| formula | symmetry | theory | result |
|---|---|---|---|
| FeIr3 | C2/m | r2SCAN | mean net atomic charge of Fe from Bader analysis 0.79 e; mean net atomic charge of Ir from Bader analysis -0.26 e |
| TaAu2 | I4/mmm | r2SCAN | total DOS at the Fermi energy calculated with SOC 0.53 per eV per atom |
| Cs2GeI2Br2 | I4/mmm | r2SCAN + spin-orbit coupling | valence-band spin-splitting energy 0.00 meV; α (VB spin splitting) 0.00 eV Å; conduction-electron spin splitting 0.00 meV; SOC-induced spin-splitting parameter α (conduction band) 0.00 eV Å |
| CrP2S7 | C2 | HSE06 | computed spin-resolved band gap (one channel) 3.20 eV |
| Cu14GaSi | Amm2 | r2SCAN | ⟨V_Bader⟩(Cu) 11.5 Å3; ⟨V_Bader⟩(Ga) 12.2 Å3; ⟨V_Bader⟩(Si) 13.5 Å3 |
| Rb6BaBr8 | Fm-3m | r2SCAN+rVV10 | CBM effective mass 0.40 m₀ |
| BaIr2Sb2 | P21/m | r2SCAN | Ba-site Vzz 2.71 ×10²¹ V/m²; barium electric field gradient (EFG) asymmetry parameter 0.98; absolute value of the nuclear quadrupole coupling constant of barium 15.5 MHz; highest-frequency Ba NQR line 8.90 MHz |
| Ti3Nb3Bi2 | R32 | r2SCAN | elastic constant C11 181 GPa; elastic constant C12 116 GPa; elastic constant C13 117 GPa; elastic constant C33 167 GPa; elastic constant C44 53.2 GPa; elastic constant C14 18.2 GPa |